First-principles data

hydroxylated MgO(111), 13.1 bridging OH/nm², etch step *Mg + *OH + HF(g) → *Mg-F + H2O(g) (HF turning OH into H2O), computational cell spanning 0.91 nm² in the surface plane | transition-state theory on HSE06-D3(BJ)//r2SCAN+rVV10 (remark: not checked against measurements; the saddle may be that of another motion) | log10 of the forward rate per vacant site (s⁻¹) from the gas at a reactant partial pressure of 1 Torr and 250 °C: 0.0 | log10 of the forward rate per vacant site (s⁻¹) from the gas at a reactant partial pressure of 1 Torr and 600 °C: 1.4 | log10 of the rate constant in s⁻¹ for reaction from the adsorbed state at 25 °C: -6.6 | log10 of the rate constant in s⁻¹ for reaction from the adsorbed state at 250 °C: 2.0 | log10 of the rate constant in s⁻¹ for reaction from the adsorbed state at 600 °C: 6.5
bare rutile SnO2(110), etch step CF4(g) → CF3 (on 1 O) + F (on 1 Sn) (CF4 breaking its C-F bond), 1.29 nm² cell | transition-state theory on HSE06-D3(BJ)//r2SCAN+rVV10 (remark: not checked against measurements; sensitive to the slab's thickness) | log10 of the forward rate per vacant site (s⁻¹) from the gas at a reactant partial pressure of 1 Torr and 25 °C: -28.8 | log10 of the forward rate per vacant site (s⁻¹) from the gas at a reactant partial pressure of 1 Torr and 250 °C: -15.4 | log10 of the forward rate per vacant site (s⁻¹) from the gas at a reactant partial pressure of 1 Torr and 600 °C: -8.1 | log10 of the rate constant in s⁻¹ for reaction from the adsorbed state at 25 °C: -23.3 | log10 of the rate constant in s⁻¹ for reaction from the adsorbed state at 250 °C: -8.1 | log10 of the rate constant in s⁻¹ for reaction from the adsorbed state at 600 °C: 0.1
(101)-oriented α-cristobalite SiO2 with 4.9 single surface silanol groups per square nanometer, etch step (*CH2)SiF3 + HF(g) → *CH3 + SiF4(g) (HF breaking the last Si-C back bond), computational cell spanning 1.63 nm² in the surface plane | transition-state theory on RPBE//r2SCAN+rVV10 (remark: r2SCAN+rVV10 missed its lab check on barriers) | log10 of the forward rate per vacant site (s⁻¹) from the gas at a reactant partial pressure of 1 Torr and 25 °C: -25.3 | log10 of the forward rate per vacant site (s⁻¹) from the gas at a reactant partial pressure of 1 Torr and 250 °C: -13.5 | log10 of the forward rate per vacant site (s⁻¹) from the gas at a reactant partial pressure of 1 Torr and 600 °C: -7.2 | log10 of the rate constant in s⁻¹ for reaction from the adsorbed state at 25 °C: -21.0 | log10 of the rate constant in s⁻¹ for reaction from the adsorbed state at 250 °C: -6.9 | log10 of the rate constant in s⁻¹ for reaction from the adsorbed state at 600 °C: 0.6
CuCl(110), ligand transfer Cl* + BBr3 → Br* + BClBr2, which hands Br to a top Cu atom (originally bonded to 3 Cl), 1.60 nm² cell | transition-state theory on ωB97M-V//r2SCAN+rVV10 (remark: r2SCAN+rVV10 missed its lab check on barriers; the whole slab distorted, so it may not be the real surface) | base-10 logarithm of the forward rate per unoccupied site in s⁻¹, from the gas at 1 Torr, 150 °C: -2.8 | base-10 logarithm of the forward rate per unoccupied site in s⁻¹, from the gas at 1 Torr, 250 °C: -2.2 | base-10 logarithm of the forward rate per unoccupied site in s⁻¹, from the gas at 1 Torr, 350 °C: -1.8 | log10 of the rate constant (s⁻¹) from the adsorbed state at 150 °C: 2.3 | log10 of the rate constant (s⁻¹) from the adsorbed state at 250 °C: 4.1 | log10 of the rate constant (s⁻¹) from the adsorbed state at 350 °C: 5.3
NH2/NH-terminated β-Si3N4(10-10) (4.5 NH2/nm², 4.5 NH/nm²), etch step (*N)2Si(OH)2 + H2O(g) → (*N)Si(OH)3 + *NH (H2O breaking the Si-N back bond; once the site has reacted with 1 H2O), computational cell spanning 1.32 nm² in the surface plane | transition-state theory on r2SCAN+rVV10 (remark: this method missed its lab check on barriers; a lower path may exist) | log10 of the forward rate per vacant site (s⁻¹) from the gas at a reactant partial pressure of 1 Torr and 250 °C: -13.7 | log10 of the forward rate per vacant site (s⁻¹) from the gas at a reactant partial pressure of 1 Torr and 600 °C: -7.4 | log10 of the rate constant in s⁻¹ for reaction from the adsorbed state at 25 °C: -25.5 | log10 of the rate constant in s⁻¹ for reaction from the adsorbed state at 250 °C: -9.5 | log10 of the rate constant in s⁻¹ for reaction from the adsorbed state at 600 °C: -1.0
fivefold-coordinated site on ScF3(100), ligand transfer F* + SiBr4 → Br* + SiFBr3, which hands Br to a top Sc atom (originally bonded to 5 F), simulation cell with a 1.62 nm² cross-section parallel to the surface | transition-state theory on HSE06-D3(BJ)//r2SCAN+rVV10 (remark: r2SCAN+rVV10 missed its lab check on barriers) | base-10 logarithm of the forward rate per unoccupied site in s⁻¹, from the gas at 1 Torr, 250 °C: 4.0 | base-10 logarithm of the forward rate per unoccupied site in s⁻¹, from the gas at 1 Torr, 350 °C: 3.4 | log10 of the rate constant (s⁻¹) from the adsorbed state at 150 °C: 8.6 | log10 of the rate constant (s⁻¹) from the adsorbed state at 250 °C: 9.2 | log10 of the rate constant (s⁻¹) from the adsorbed state at 350 °C: 9.6
bare β-Ga2O3(010), etch step CH3F(g) → CH3 (on 1 O) + F (on 2 Ga), with the surface's Ga-O parted (CH3F breaking its C-F bond), 1.37 nm² cell | transition-state theory on rev-vdW-DF2//r2SCAN+rVV10 (remark: not checked against measurements; the surface is metastable, as it has a lower form) | log10 of the forward rate per vacant site (s⁻¹) from the gas at a reactant partial pressure of 1 Torr and 250 °C: -4.7 | log10 of the forward rate per vacant site (s⁻¹) from the gas at a reactant partial pressure of 1 Torr and 600 °C: -1.9 | log10 of the rate constant in s⁻¹ for reaction from the adsorbed state at 25 °C: -9.9 | log10 of the rate constant in s⁻¹ for reaction from the adsorbed state at 250 °C: -0.5 | log10 of the rate constant in s⁻¹ for reaction from the adsorbed state at 600 °C: 4.5
GaN(0001), with OH on three in four of the top Ga atoms and H2O on the rest, reaction O-H* + TiCl4 → O-TiCl3* + HCl (first ligand exchange), 1.05 nm² cell | transition-state theory on RPBE//r2SCAN+rVV10 (remark: r2SCAN+rVV10 missed its lab check on barriers; a higher saddle may lie on the way; other bonds change too; the polar slab has an unscreened field; the saddle may be that of another motion) | log10 of the rate in s⁻¹ per unoccupied site for gas-phase reactant at 1 Torr crossing the barrier at 200 °C: -12.9 | log10 of the rate in s⁻¹ per unoccupied site for gas-phase reactant at 1 Torr crossing the barrier at 300 °C: -10.5 | log10 of the rate in s⁻¹ per unoccupied site for gas-phase reactant at 1 Torr crossing the barrier at 400 °C: -8.8
Si(110), with one H on each top Si atom, etch step H2O2(g) → H2O (near the surface, with no covalent bond to it) + O (on the site's own Si and its neighbour Si), with the surface's Si-Si (the named bond) parted (the first reaction of H2O2 near the Si-Si chain bond of (*Si)(*SiH)Si(OH)2; once the site has reacted with 1 H2O), 1.25 nm² cell | transition-state theory on r2SCAN+rVV10 (remark: this method missed its lab check on barriers; another bond may react more easily) | log10 of the forward rate per vacant site (s⁻¹) from the gas at a reactant partial pressure of 1 Torr and 25 °C: -0.1 | log10 of the forward rate per vacant site (s⁻¹) from the gas at a reactant partial pressure of 1 Torr and 250 °C: 0.6 | log10 of the forward rate per vacant site (s⁻¹) from the gas at a reactant partial pressure of 1 Torr and 600 °C: 1.2 | log10 of the rate constant in s⁻¹ for reaction from the adsorbed state at 25 °C: 1.6 | log10 of the rate constant in s⁻¹ for reaction from the adsorbed state at 250 °C: 6.3 | log10 of the rate constant in s⁻¹ for reaction from the adsorbed state at 600 °C: 8.8
a-Si2N2O with coverages of 1.7 nm⁻² for NH2, 3.4 nm⁻² for OH and 3.4 nm⁻² for NH, etch step (*N)(*O)2Si(OH) + H2O(g) → (*O)2Si(OH)2 + *NH (H2O breaking the Si-N back bond), initial coordination shell of the reacting Si: 3 O at 1.62, 1.63 and 1.63 Å plus 1 N at 1.71 Å, scissile bond 1.71 Å, supercell area 1.18 nm² | transition-state theory on HSE06-D3(BJ)//r2SCAN+rVV10 (remark: r2SCAN+rVV10 missed its lab check on barriers; a higher saddle may lie on the way; its edge-sharing tetrahedra may be unusually reactive; one patch of a glass that a learned potential made; one site of one small amorphous model; the surface is metastable, as it has a lower form) | log10 of the forward rate per vacant site (s⁻¹) from the gas at a reactant partial pressure of 1 Torr and 250 °C: -6.8 | log10 of the forward rate per vacant site (s⁻¹) from the gas at a reactant partial pressure of 1 Torr and 600 °C: -3.3 | log10 of the rate constant in s⁻¹ for reaction from the adsorbed state at 25 °C: -16.5 | log10 of the rate constant in s⁻¹ for reaction from the adsorbed state at 250 °C: -3.8 | log10 of the rate constant in s⁻¹ for reaction from the adsorbed state at 600 °C: 2.9
clean Ge(001)-2×1, reaction H2O(g) → OH* + H* (dissociative adsorption; OH goes to the Ge atom and H to the Sn atom) at the two atoms of one dimer (bare Ge and bare Sn), 2.56 nm² cell | transition-state theory on r2SCAN+rVV10 (remark: this method missed its lab check on barriers) | log10 of the rate in s⁻¹ per unoccupied site for gas-phase reactant at 1 Torr crossing the barrier at 300 °C: -1.6 | log10 of the rate in s⁻¹ per unoccupied site for gas-phase reactant at 1 Torr crossing the barrier at 400 °C: -1.0 | log10 of the rate in s⁻¹ per unoccupied site for gas-phase reactant at 1 Torr crossing the barrier at 500 °C: -0.6 | log10 of the rate constant in s⁻¹ from the adsorbed state at 300 °C: 3.2 | log10 of the rate constant in s⁻¹ from the adsorbed state at 400 °C: 4.5 | log10 of the rate constant in s⁻¹ from the adsorbed state at 500 °C: 5.5
β-PbF2 (111) surface, ligand transfer F* + SiCl2(CH3)2 → Cl* + SiFCl(CH3)2, which hands Cl to a top Pb atom (originally bonded to 7 F), simulation cell with a 1.35 nm² cross-section parallel to the surface | transition-state theory on RPBE//r2SCAN+rVV10 (remark: r2SCAN+rVV10 missed its lab check on barriers; a barrierless path may exist; a lower path may exist) | base-10 logarithm of the forward rate per unoccupied site in s⁻¹, from the gas at 1 Torr, 150 °C: -12.4 | base-10 logarithm of the forward rate per unoccupied site in s⁻¹, from the gas at 1 Torr, 250 °C: -9.9 | base-10 logarithm of the forward rate per unoccupied site in s⁻¹, from the gas at 1 Torr, 350 °C: -8.2